Within rev-vdW-DF2, CH₃NH₂ adsorbed on Al-terminated D023-ZrAl₃(110) (remark: this method missed its lab check on binding energies) is found to have a harmonic Gibbs free energy of adsorption at 10 Pa and 200 °C of 0.11 eV, a harmonic Gibbs free energy of adsorption at 10 Pa and 300 °C of 0.36 eV and a harmonic Gibbs free energy of adsorption at 10 Pa and 400 °C of 0.60 eV.
Within RPBE//rev-vdW-DF2, P(CH₃)₃ adsorbed on η2-CuAl(001) terminated by Al and Cu (axes b < c < a) (remark: the same calculation in rev-vdW-DF2 missed its lab check on binding energies) is found to have a harmonic Gibbs free energy of adsorption at 10 Pa and 200 °C of 0.62 eV, a harmonic Gibbs free energy of adsorption at 10 Pa and 300 °C of 0.86 eV and a harmonic Gibbs free energy of adsorption at 10 Pa and 400 °C of 1.10 eV.